DFT results

| compound | symmetry | system | theory | electron affinity [eV] | lab value |
|---|---|---|---|---|---|
| monoclinic BiSb3Se2Te4 | Cm | ultrathin sheet, 1-layer | PBE+D3(BJ) | 4.3 | - |
| stishovite (SiO2) | P42/mnm | (100) surface, 14.8 Å film | PBE | 4.0 | SiO2 (amorphous): electron affinity 0.9 eV (300 K, approximate) |
| SnGeSi | C2/m | (100) surface, 18.6 Å film, hydrogen-capped | PBEsol | 4.1 | - |
| monoclinic Ge2Si3 (001) | C2/m | H-terminated 5.3 Å slab | HSE06@PBE | 2.7 | - |
| YScN2 | P4/mmm | (110) surface, 21.3 Å film | HSE06 | 2.8 | - |
| cubic BN (110) | - | 7.7-Å-thick slab | PBE0@PBE | 3.3 | BN (cubic, F-43m): electron affinity -0.3 eV |
| orthorhombic AlGa2PAs2 (010) | Imm2 | 6.0-Å-thick slab | PBE | 4.9 | - |
| PbFCl-type BaFCl (100) | - | 6.5-Å-thick slab | PBEsol | 1.1 | - |